Within DFT-r2SCAN, Pt2WSSe5 (#156) is found to have a density of states within about 0.2 eV of the Fermi level of 0.135 states/eV per atom.

SnTiSe2Te2 (#10) was studied in PBEsol+SOC, where its density of states within about 0.2 eV of the Fermi level equals 0.511 states/eV per atom.

AuCeOS (#67) (+3.6% shear strain between [010] and [001]) was studied in DFT-r2SCAN, where its density of states within about 0.2 eV of the Fermi level equals 1.816 states/eV per atom, its spin polarisation near the Fermi level equals 86.42 % and its largest spin moment on one atom equals 0.725 μB.

Within DFT (LDA), NbHf2S5Te (#8) (-1.5% uniaxial strain along [100]) is found to have a density of states within about 0.2 eV of the Fermi level of 0.382 states/eV per atom.

InIr4Sr2Ge3 (#115) (on the lattice of Ca2Ir4InGe3) was studied in DFT-PBEsol, where its density of states within about 0.2 eV of the Fermi level equals 0.442 states/eV per atom.

Within r2SCAN+SOC, Bi2Ba (#63) is found to have a density of states within about 0.2 eV of the Fermi level of 0.436 states/eV per atom and an energy relative to the P21/m structure of 20.20 meV/atom.

Within optB88-vdW, Cr3Si-type PtTi3 (+1.5% shear strain between [110] and [001]) is found to have a density of states within about 0.2 eV of the Fermi level of 1.298 states/eV per atom.

Within DFT-HSE06, GeSi6C3 (#160) is found to have a density of states within about 0.2 eV of the Fermi level of 0.143 states/eV per atom.